Calculated properties

formula	case	method	remark	formation energy (against Ru(s), CH4(g), H2O(g) and H2(g)) [eV]
Ru(10-15) surface with adsorbed Ru(acac)(CO)2	acac: acetylacetonate	RPBE//rev-vdW-DF2	the same calculation in rev-vdW-DF2 missed its lab check; some starts fell apart, so it may be short-lived	8.46